Computed values

Calculations on V_{O}–V_{O} in monoclinic zirconia [P2_1/c] (charge +1, spin 1/2, on the O site with 4 Zr at a mean 2.21 Å and the O site with 3 Zr at a mean 2.09 Å, about C1 symmetry, nucleus: Zr with 6 O at 2.05 to 2.18 Å, 4.14 Å from the atom with the most spin) with PBEsol on HSE06 geometries (remark: hardly checked against measurements for such a metal; much of the isotropic part may be the PAW potential's error; the isotropic part is numerically unsure by about 3 MHz; the orbital term is left out, and may be large; the isotropic part lacks core polarization) yield an isotropic ⁹¹Zr hyperfine coupling a of -55.5 MHz.
With PBEsol on HSE06 geometries, we obtain for V_{O}–H_{i} in ordered Hf0.5Zr0.5O2 [Pc] (polar orthorhombic phase, Hf and Zr in alternate (001) planes, charge -2, spin 1/2, on the O site with 1 Hf and 2 Zr at a mean 2.11 Å, about C1 symmetry, nucleus: Zr with 1 H at 1.99 Å and 6 O at 2.12 to 2.48 Å, with the most spin) (remark: hardly checked against measurements for such a metal; much of the isotropic part may be the PAW potential's error; the isotropic part is numerically unsure by about 3 MHz; the orbital term is left out, and may be large; the isotropic part lacks core polarization) an isotropic ⁹¹Zr hyperfine coupling a of -65.6 MHz.
Calculations on the point defect V_{Zr} in zircon-type ZrSiO4 (charge +1, spin 1/2, about C1 symmetry, nucleus: Zr with 8 O at 2.09 to 2.30 Å, 4.21 Å from the atom with the most spin) with HSE06 (remark: the state is in doubt; the isotropic part is numerically unsure by about 3 MHz; the isotropic part lacks core polarization) yield an isotropic ⁹¹Zr hyperfine coupling a of 0.84 MHz.
Calculations on the point defect Zr_{Si} in alpha-quartz silica [P3_221] (charge -1, spin 1/2, about C2 symmetry, nucleus: Zr with 4 O at 2.00 to 2.02 Å, part of the defect and with the most spin) with DD-PBE0 on HSE06 geometries (remark: hardly checked against measurements for such a metal; a lower, rearranged state exists; much of the isotropic part may be the PAW potential's error; the isotropic part is numerically unsure by about 3 MHz; the orbital term is left out, and may be large; the isotropic part lacks core polarization) yield an isotropic ⁹¹Zr hyperfine coupling a of -244 MHz.